Calculated properties

[PBEsol ΔSCF on r²SCAN+rVV10 geometries] clean Ru(0001) surface, O atom (in O3Ru; bonded to Ru, and to Ru of the surface) of the adsorbed product of the step RuO4 → RuO3* + O*, coverage 0.99 × 10¹⁴ cm⁻² (remark: its lab check passed, but had no case like this; the product may have lower forms): binding energy Eb of the oxygen 1s level with respect to the Fermi energy after calibration to one experimental line = 529.71 eV
[rev-vdW-DF2//r²SCAN+rVV10] HfF4 in the amorphous phase, ligand transfer F* + HCl → Cl* + HF, which hands Cl to a top Hf atom (originally bonded to 6 F), surface area of 1.39 nm² per cell (remark: r2SCAN+rVV10 missed its lab check on barriers; one site of one small amorphous model): ΔE‡ relative to the adsorbed state = 0.33 eV, ETS − E_separated reactants = -0.09 eV, backward barrier from the adsorbed product state = 0.13 eV, overall activation energy with desorption included, taken as the largest climb from any state to a later one = 0.63 eV
[CCSD(T)//ωB97X-D3(BJ)] gas-phase ligand-exchange reaction InF3 + Al(CH3)2Cl → InClF2 + Al(CH3)2F (remark: not checked against measurements): ΔH_rxn at 298 K = -86.8 kJ/mol
[LAK on r²SCAN geometries] non-crystalline Ga2O3, Ga atom (bonded to 4 O at 1.83 to 1.87 Å) (the highest in coupling of 3 such), defect-free, melt-quenched sample 1 (remark: such values missed their lab check; a learned potential made the glass): ⁷¹Ga C_Q = -13.0 MHz